{"formula": "cubic KNiCrF6", "sg": "No. 216", "case": "element: Cr", "xc": "r2SCAN+U+V (U and V by linear response)", "largest atomic magnetic moment from r²SCAN+U+V [Bohr magnetons]": 2.45}
{"formula": "trigonal BaGdThAs3", "sg": "No. 156", "xc": "r2SCAN+rVV10", "maximum on-site magnetic moment [Bohr magnetons]": 7.03, "saturation magnetization [T]": 0.00, "E(lowest non-FM order) − E(FM) [meV per magnetic atom]": -1}
{"formula": "ScRu4Si3", "sg": "Im-3m", "xc": "r²SCAN", "calculated E_g [eV]": 0.0}
{"formula": "β-NaFeO2", "xc": "r2SCAN+U", "maximum altermagnetic spin splitting [eV]": 0.21, "average AM spin splitting [eV]": 0.022, "E(lowest non-altermagnetic order) − E(lowest altermagnetic order) [meV per magnetic atom]": 63.6}